DFT results

According to PBEsol, hexagonal YFe₃GaBi in P6̄m2 (on the lattice of YRu3GaBi) has a DOS within ~0.2 eV of EF of 0.798 states/eV per atom and a highest spin moment of any atom of 2.330 μB.

According to WC, cubic titanium nitride (TiN) in Fm3̄m (on the lattice of HfN) has a DOS within ~0.2 eV of EF of 0.568 states/eV per atom and an avg. Fermi velocity vF of 5.607 10⁵ m/s.

At the PBE level, rhombohedral PbMnAs₂ in R3m (at 4 GPa) shows a DOS within ~0.2 eV of EF of 0.537 states/eV per atom, an avg. Fermi velocity vF of 4.360 10⁵ m/s, a spin polarization P close to the Fermi level of -4.49 % and a highest spin moment of any atom of 3.308 μB.

At the r2SCAN level, rhombohedral Ag₄Se₃ in R3̄m shows a DOS within ~0.2 eV of EF of 0.614 states/eV per atom.

At the PBEsol level, rhombohedral In₃BP₄ in R3m (remark: doubtful) shows a DOS within ~0.2 eV of EF of 0.029 states/eV per atom.

According to RPBE, orthorhombic TiNbSi₄ in F222 has a DOS within ~0.2 eV of EF of 0.261 states/eV per atom.

According to PBEsol, tetragonal CoNiSn₄ in P4/mmm has a DOS within ~0.2 eV of EF of 0.391 states/eV per atom.

At the PBE+D3(BJ) level, AlBAsSb in R3m (+0.75% biaxial strain in the (0001) plane) shows a DOS within ~0.2 eV of EF of 0.178 states/eV per atom, an avg. Fermi velocity vF of 3.884 10⁵ m/s, a strain energy of 0.627 meV atom⁻¹ and an average in-plane stress (σxx + σyy)/2 (tensile > 0) of 0.752 GPa.